Computed values

crystal; symmetry; functional; result
Ag2Pb3Br8; C2/m; hybrid DFT (HSE06); calculated band gap 3.4 eV
Sn2Zr2Hf; P4/mbm; DFT (r2SCAN); states at the Fermi level 0.70 per eV per atom
Sc8CSe4S3; R-3m; DFT (r2SCAN); "states at the Fermi level per eV per atom of its element (Sc 3d) 0.66; states at the Fermi level per eV per atom of its element (C 2p) 0.039; states at the Fermi level per eV per atom of its element (Se 4p) 0.065; states at the Fermi level per eV per atom of its element (S 3p) 0.035"
AgCuPt2; R3m; DFT (r2SCAN); states at the Fermi level 0.39 per eV per atom
Gd2Al; Pnma; DFT (r2SCAN); formation energy -0.3 eV/atom
TiScC2; P6_3/mmc; DFT (r2SCAN); states at the Fermi level 0.32 per eV per atom
FeCuK2Cl6; Fm-3m; r2SCAN+U; volume 23 Å³/atom
K2Au(HF2)F4; P-1; DFT (r2SCAN); "electron density of states mass 28 m_e; effective density of conduction states at 300 K 3.8e+21 per cm³; distance to the next conduction band 2.87 eV; hole mass 7.1 m_e; hole density of states mass 13 m_e; effective density of valence states at 300 K 1.1e+21 per cm³"
SrAu3Ga3; Pmmn; DFT (r2SCAN); "unscreened plasma energy of free electrons 4.90 eV; least unscreened plasma energy over polarisations 4.47 eV; lowest plasmon 12.92 eV; plasmonic quality −ε1/ε2 at 633 nm 0.79; sunlight absorbed by an opaque piece 31 %; daylight through a 10 nm film 29 %"
TlUP2O8; P-3m1; r2SCAN+U; "electrons per atom (filled shells, U 5f) 2.5; band centre from the valence band top (filled shells, U 5f) -1.56 eV; electrons per atom (filled shells, P 3p) 1.0; band centre from the valence band top (filled shells, P 3p) -4.85 eV; electrons per atom (filled shells, O 2p) 4.8; band centre from the valence band top (filled shells, O 2p) -2.71 eV"
W7Nb; P4/mmm; DFT (r2SCAN); "field gradient Vzz (Nb) 0.82 ×10²¹ V/m²; field gradient's asymmetry (Nb) 0.00; quadrupole coupling size (Nb) 6.35 MHz; highest NQR line (Nb) 1.06 MHz"
Rh5Zr6Mg; Immm; DFT (r2SCAN); "permittivity at 633 nm (ε1) -3.1; permittivity at 633 nm (ε2) 16"
K2LiBiCl6; P21/c; r2SCAN+rVV10; formation energy -1.9 eV/atom
Zn2HfCa; P4/mmm; DFT (r2SCAN); "permittivity at 633 nm (ε1) 0.26; permittivity at 633 nm (ε2) 20"
MoW3Te2Se4S2; P3m1; r2SCAN+rVV10; bulk modulus 52 GPa
CsMgVI6; C2; r2SCAN+U+rVV10; "effective density of valence states at 300 K 6.5e+19 per cm³; distance to the next valence band of its spin 0.09 eV; distance to the valence top of the other spin 0.12 eV"
Sn2Mg2Sr; P4/nmm; DFT (r2SCAN); "unscreened plasma energy of free electrons 3.32 eV; least unscreened plasma energy over polarisations 0.55 eV; lowest plasmon 11.66 eV; sunlight absorbed by an opaque piece 51 %; daylight through a 10 nm film 19 %; width of hyperbolic range 0.30 eV"
Cd2CuAgF8; P-1; DFT (r2SCAN); "energy above hull 32 meV/atom; cohesive energy 3.34 eV/atom; density 5.87 g/cm³"
Cu2BaSi2; I4/mmm; DFT (r2SCAN); "reflectance (450 nm) 39 %; reflectance (550 nm) 39 %; reflectance (633 nm) 42 %; reflectance (650 nm) 42 %"
Sn2Mn3Se2; R-3m; hybrid DFT (HSE06); calculated band gap 0.0 eV
In4Zn3; P6/mmm; DFT (r2SCAN); "colour CIELAB (L*) 95; colour CIELAB (a*) 0.00; colour CIELAB (b*) 0.00; colour CIELAB (C*) 0.00"
LaGaF6; R-3m; DFT (r2SCAN); "electron density of states mass 47 m_e; effective density of conduction states at 300 K 8e+21 per cm³; distance to the next conduction band 0.00 eV; hole mass 2.6 m_e; hole density of states mass 3.4 m_e; effective density of valence states at 300 K 1.5e+20 per cm³"
AsP2BrO8; C2/m; r2SCAN with spin–orbit coupling; "valence spin splitting 0.00 meV; valence spin splitting coefficient α 0.00 eV Å; conduction spin splitting 0.00 meV; conduction spin splitting coefficient α 0.00 eV Å"
RbCs2BAs2; C2/c; r2SCAN+rVV10; "energy above hull 9 meV/atom; cohesive energy 3.00 eV/atom; density 3.85 g/cm³"
Ca(OH)Br (calcium hydroxybromide); C2/m; r2SCAN+rVV10 shifted to the HSE06 gap; "refractive index at long wavelengths 1.74; electronic permittivity 3.03; refractive index at 589 nm 1.77; birefringence at long wavelengths 0.018; birefringence at 589 nm 0.020; Abbe number 41"
Ni8Sn2Sb; Immm; DFT (r2SCAN); "unscreened plasma energy of free electrons 4.29 eV; least unscreened plasma energy over polarisations 3.64 eV; lowest plasmon 16.50 eV; plasmonic quality −ε1/ε2 at 633 nm 0.50; sunlight absorbed by an opaque piece 38 %; daylight through a 10 nm film 33 %"
Fe5Hf2GeB2; P4/mbm; DFT (r2SCAN); "plasma frequency 1.80 eV; rms Fermi velocity 1.75 ×10⁵ m/s; resistivity times mean free path 32.4 ×10⁻¹⁶ Ω m²; lowest plasma frequency 1.40 eV; highest plasma frequency 2.40 eV; resistivity times mean free path along best axis 22.5 ×10⁻¹⁶ Ω m²"
Sn4GaPt3Sr2; P-4m2; DFT (r2SCAN); "electrons per atom (filled shells, Pt 5d) 9.2; band centre from the Fermi level (filled shells, Pt 5d) -3.40 eV; electrons per atom (filled shells, Ga 4s) 1.2; band centre from the Fermi level (filled shells, Ga 4s) -6.39 eV; electrons per atom (filled shells, Ga 4p) 2.3; band centre from the Fermi level (filled shells, Ga 4p) -3.74 eV"
HgMgCaF6; P4_2nm; r2SCAN with spin–orbit coupling; "valence spin splitting 6 meV; valence spin splitting coefficient α 0.12 eV Å; conduction spin splitting 0.00 meV"
ZnAu4Sc2Y; R-3m; DFT (r2SCAN); "electrons per atom (filled shells, Y 4d) 2.2; band centre from the Fermi level (filled shells, Y 4d) -2.62 eV; electrons per atom (filled shells, Sc 3d) 2.0; band centre from the Fermi level (filled shells, Sc 3d) -2.52 eV; electrons per atom (filled shells, Au 5d) 9.6; band centre from the Fermi level (filled shells, Au 5d) -5.18 eV"
BiRhAs; P2_1/c; DFT (r2SCAN); "colour CIELAB (L*) 79; colour CIELAB (a*) -1; colour CIELAB (b*) -1; colour CIELAB (C*) 1"
ScHfNi2Sn2; P3m1; DFT (r2SCAN); "reflectance (450 nm) 44 %; reflectance (550 nm) 47 %; reflectance (633 nm) 52 %; reflectance (650 nm) 52 %"